[DFT-PBEsol] Sr2LaTe3 (P-3m1), (10-10) surface, 11.9 Å film: density of states within about 0.2 eV of the Fermi level = 0.512 states/eV per atom
[r2SCAN+SOC] trigonal Al2TbSi2 (P-3m1): net magnetic moment = 1.2 μB/atom
[OFR2] cubic tribarium silicate (P-43m), antimony substitutional on silicon (Sb(Si)), sublattice concentration 1/4: net spin moment of the cell = 0.999 μB, largest spin moment on one atom = 0.133 μB
[PET-MAD-S 1.6 (machine-learned potential)] Ba2AlSiP (P-1), neutral P-on-Al antisite, 30-atom cell, from the pure elements: formation energy = 0.0 eV